Formula	Symmetry	System	Theory	Remark	Surface energy [J/m²]	experiment
Bi2SeS2	R-3m	(0001) surface	r²SCAN	-	0.03	-
HfIrCu	Imma	(121) surface	r²SCAN	-	2.22	-
PbS	Pnma	(111) surface	r²SCAN+rVV10	perhaps lowered by a distortion	0.35	-
Hf₆C₅O	No. 12	(1 0 -1) face	r²SCAN	-	1.81	-
Cu8Ga7AlO16	P1	(120) surface	r²SCAN	-	1.07	-
Nb₄NiSi	No. 124	(1 1 2) face, spin-restricted	r²SCAN	-	2.53	-
Ba2Al7Si	P4mm	(001) surface	r²SCAN	-	0.87	-
PbZrO₃	No. 38	(0 3 1) face	r²SCAN	-	1.09	-
beta-FeB	Pnma	(210) surface	r²SCAN	-	2.16	-
Ag₄HgGe₂S₇	No. 9	(0 1 0) face	r²SCAN	perhaps lowered by a distortion	0.37	-
ordered Ba₀.₅Sr₀.₅AuBi	No. 164	(10-12) face	r²SCAN+rVV10	-	0.65	-
Au₂(SeO₃)₂(SeO₄)	No. 36	(1 0 1) face	r²SCAN+rVV10	may be polar	0.45	-
K6PdSi2	R-3m	(01-12) surface	r²SCAN	-	0.19	-
TiO₂-II	-	(1 2 0) face	r²SCAN	-	1.17	TiO2 (rutile, P42/mnm): mean surface energy = 2.2 J/m² (surface enthalpy)
SrGeTeO₆	No. 149	(10-11) face	r²SCAN+rVV10	may be polar	1.22	-
CaZrPd₂	No. 225	(1 1 0) face	r²SCAN	-	0.90	-